Simulation summary

1. magnesium beryllium tin phosphide (MgBeSn2P4) (I-4, tetragonal): r2SCAN+rVV10 (remark: doubtful: it includes the strain energy of another functional's geometry) E_form -0.3 eV per atom
2. lanthanum gallium germanide (La3Ga2Ge4) (C2/m, monoclinic): DFT-r2SCAN E_form -0.8 eV per atom
3. barium strontium cadmium arsenide (BaSrCdAs2) (Cmc2_1, orthorhombic): r2SCAN+D3(BJ)-ATM E_form -1.2 eV per atom
4. potassium gold gallium telluride (KAuGa2Te4) (I-4, tetragonal): DFT-PBEsol E_form -0.3 eV per atom